First-principles data

tetragonal ZrSiSe(001) deposited on cubic NiO(100)
functional: r²SCAN+rVV10
remark: this method failed a lab check: work of separation
work of separation: 0.57 J m⁻²

orthorhombic GeS(001) deposited on tetragonal CdZnTe2(100) [zincblende (110)]
functional: r²SCAN+rVV10
work of separation: 0.21 J m⁻²
minimum interfacial distance: 2.78 Å
interface dipole: -0.12 eV

tetragonal PbTiO3(100) deposited on orthorhombic FeP2(101)
functional: r²SCAN+rVV10
work of separation: 1.75 J m⁻²
minimum interfacial distance: 1.68 Å
interface dipole: -0.70 eV

cubic NdZn(110) deposited on monoclinic Ni3Sn4(001)
functional: r²SCAN+rVV10
work of separation: 2.29 J m⁻²
minimum interfacial distance: 2.44 Å
Φ(NdZn) − Φ(Ni3Sn4): -1.10 eV

Fm-3m AcH2(111) on P63mc CdSe(10-10)
functional: r²SCAN+rVV10
remark: this method failed a lab check: work of separation
work of separation: 1.31 J m⁻²

orthorhombic Sn2S3(001) deposited on tetragonal SnO2(110)
functional: r²SCAN+rVV10
work of separation: 0.47 J m⁻²
minimum interfacial distance: 2.18 Å
interface dipole: -0.82 eV

orthorhombic HfTe5(010) deposited on cubic Ta(111)
functional: r²SCAN+rVV10
work of separation: 2.50 J m⁻²
minimum interfacial distance: 2.70 Å
Φ(HfTe5) − Φ(Ta): 0.66 eV

Na(110) on ZrO2-ended BaZrO3(001) (cubic perovskite structure)
functional: r²SCAN+rVV10
remark: this method failed a lab check: a work of adhesion's change between two substrates
work of separation: 0.54 J m⁻²
adhesion work (no more than twice the surface energy of the metal): 0.53 J m⁻²
wetting angle θ: 0 °

cubic LaRu2(111) deposited on hexagonal BeO(0001)A
functional: r²SCAN+rVV10
remark: this method failed a lab check: work of separation
work of separation: 2.01 J m⁻²

cubic ZnSe(100) deposited on orthorhombic LaYO3(100)
functional: r²SCAN+rVV10
work of separation: 0.92 J m⁻²
minimum interfacial distance: 1.92 Å
interface dipole: 1.41 eV

W(110) on C-ended W2C(110) (ζ-Fe2N structure)
functional: r²SCAN+rVV10
work of separation: 4.45 J m⁻²
adhesion work (no more than twice the surface energy of the metal): 4.45 J m⁻²
wetting angle θ: 82 °
vertical distance across the interface: 1.45 Å

I4/mcm RbN3(112) on P4/nmm LaOBr(001)
functional: r²SCAN+rVV10
work of separation: 0.27 J m⁻²
minimum interfacial distance: 2.75 Å
interface dipole: -0.87 eV

hexagonal CaP(10-10) deposited on cubic CdTe(110)
functional: r²SCAN+rVV10
work of separation: 0.91 J m⁻²
minimum interfacial distance: 2.56 Å
interface dipole: -1.23 eV

hexagonal WSe2(0001) deposited on tetragonal PbTiO3(100)
functional: r²SCAN+rVV10
work of separation: 0.49 J m⁻²
minimum interfacial distance: 2.97 Å
interface dipole: -0.20 eV

cubic Si(100) deposited on tetragonal SmSF(001)
functional: r²SCAN+rVV10
work of separation: 1.16 J m⁻²
minimum interfacial distance: 2.34 Å
interface dipole: 0.46 eV

cubic LaSe(100) deposited on hexagonal YSi2(10-10)
functional: r²SCAN+rVV10
work of separation: 1.37 J m⁻²
minimum interfacial distance: 2.90 Å
Φ(LaSe) − Φ(YSi2): -2.26 eV